Simulation summary

* IOSc, F at the O position (site 2 of 2) in a sheet, 1/8 substitution: r2SCAN+D3(BJ)-ATM work function 3.56 eV
* Ag₂F₅Zn(010) surface in #63, 10.8 Å slab: SOGGA work function 7.07 eV
* Cu₆Pt₅Zn(001) surface in #71, 11.4 Å slab: DFT-PBEsol work function 5.28 eV
* AgAuCuSn(100) surface in #11, 10.2 Å slab: BLYP work function 4.05 eV